According to r²SCAN, PtRh in R-3m has an ab-plane ρ × λ of 3.614 10⁻¹⁶ Ω m² and a c-axis resistivity–mean free path product of 3.527 10⁻¹⁶ Ω m².
At the GGA-PBEsol level, CaLa in P-3m1 shows an ab-plane ρ × λ of 19.34 10⁻¹⁶ Ω m² and a c-axis resistivity–mean free path product of 18.89 10⁻¹⁶ Ω m².
At the GGA-PBEsol level, Sc$_2$Te in P6$_3$/mmc shows an ab-plane ρ × λ of 13.79 10⁻¹⁶ Ω m², a c-axis resistivity–mean free path product of 13.65 10⁻¹⁶ Ω m², a Hill-averaged Poisson ratio of 0.273, a polycrystalline P-wave velocity of 4.648 km s⁻¹, a S-wave velocity of the polycrystalline material of 2.598 km s⁻¹ and an elastic-constant Debye temperature T$_D$ of 294.1 K.
According to GGA-PBEsol, WC-type molybdenum phosphide (+1.5% (0001) biaxial strain) has an ab-plane ρ × λ of 12.49 10⁻¹⁶ Ω m², a c-axis resistivity–mean free path product of 9.098 10⁻¹⁶ Ω m², an E$_{strained}$ − E$_{unstrained}$ of 7.712 meV/atom and a ⟨σ$_∥$⟩ (tension positive) of 5.643 GPa.
At the r²SCAN level, ZnNiAgLa in R3m (cell parameters taken from LaRhNiZn) shows an ab-plane ρ × λ of 10.72 10⁻¹⁶ Ω m² and a c-axis resistivity–mean free path product of 23.70 10⁻¹⁶ Ω m².
According to r²SCAN, AlRuW$_2$ in I4/mmm has an ab-plane ρ × λ of 7.840 10⁻¹⁶ Ω m² and a c-axis resistivity–mean free path product of 12.22 10⁻¹⁶ Ω m².
According to r²SCAN, LaLiAuAg in R3m has an ab-plane ρ × λ of 16.53 10⁻¹⁶ Ω m² and a c-axis resistivity–mean free path product of 19.19 10⁻¹⁶ Ω m².
At the r²SCAN level, Ag$_2$ZnZr in I-4m2 shows an ab-plane ρ × λ of 17.21 10⁻¹⁶ Ω m² and a c-axis resistivity–mean free path product of 17.47 10⁻¹⁶ Ω m².
At the GGA-PBEsol level, CTiV in P-3m1 (2/2 superlattice) shows an ab-plane ρ × λ of 13.27 10⁻¹⁶ Ω m², a c-axis resistivity–mean free path product of 17.83 10⁻¹⁶ Ω m², a Hill-averaged Poisson ratio of 0.276, a polycrystalline P-wave velocity of 7.675 km s⁻¹, a S-wave velocity of the polycrystalline material of 4.267 km s⁻¹ and an elastic-constant Debye temperature T$_D$ of 624.5 K.
At the GGA-PBEsol level, Al$_2$InTi$_3$ in P4/mmm shows an ab-plane ρ × λ of 8.150 10⁻¹⁶ Ω m², a c-axis resistivity–mean free path product of 29.97 10⁻¹⁶ Ω m², a Hill-averaged Poisson ratio of 0.250, a polycrystalline P-wave velocity of 6.354 km s⁻¹, a S-wave velocity of the polycrystalline material of 3.669 km s⁻¹ and an elastic-constant Debye temperature T$_D$ of 474.9 K.
At the GGA-PBEsol level, Al$_2$ZnPtSr in I4mm shows an ab-plane ρ × λ of 9.721 10⁻¹⁶ Ω m², a c-axis resistivity–mean free path product of 17.05 10⁻¹⁶ Ω m², a Hill-averaged Poisson ratio of 0.316, a polycrystalline P-wave velocity of 4.199 km s⁻¹, a S-wave velocity of the polycrystalline material of 2.180 km s⁻¹ and an elastic-constant Debye temperature T$_D$ of 268.1 K.
At the GGA-PBEsol level, Zn$_2$MgMo in P4/mmm (cell parameters taken from MoAgZn$_2$) shows an ab-plane ρ × λ of 8.283 10⁻¹⁶ Ω m² and a c-axis resistivity–mean free path product of 13.50 10⁻¹⁶ Ω m².